nitrogen on the oxygen site with added hydrogen near the interface of a-HfO₂ on a-InGa₃Zn₂O₈, depth in a-InGa₃Zn₂O₈ = 6.4 Å, relative to interface 1
functional: HISS
remark: one site in one model; shallow levels aren't counted; the passivant doesn't stay bonded at the defect; includes a wider rearrangement of the stack; its depth differs with its charge
stable defect charge at EF − EV = 0, with EV that of a-InGa₃Zn₂O₈: 2 e
most stable charge state when EF lies at the CBM of a-InGa₃Zn₂O₈: 0.00 e

V_O + NH complex near the a-Al₂O₃/a-InGa₃Zn₂O₈ interface, depth in a-InGa₃Zn₂O₈ = 0.3 Å, relative to interface 1
functional: DFT-r2SCAN
remark: one site in one model; shallow levels aren't counted; the passivant doesn't stay bonded at the defect
stable defect charge at EF − EV = 0, with EV that of a-InGa₃Zn₂O₈: 1 e
most stable charge state when EF lies at the CBM of a-InGa₃Zn₂O₈: 0.00 e